compound	case	method	remark	kinetic isotope effect on the forward rate, hydrogen over deuterium (at 125 °C)	kinetic isotope effect on the forward rate, hydrogen over deuterium (at 400 °C)	kinetic isotope effect on the reverse rate, hydrogen over deuterium (at 125 °C)	kinetic isotope effect on the reverse rate, hydrogen over deuterium (at 400 °C)
an O vacancy near the interface of SiO2 on Si(001) (model 3)	0.9 Å into the Si from interface 1, total charge 0, reaction: among the atoms of Si-Si + NH3, a step that breaks N-H and forms Si-H	r2SCAN + harmonic transition-state theory	one path at one site in one model; a more direct path may be much lower; only H's modes are counted; no tunnelling; not checked against measurements	5.4	2.8	2.0	1.7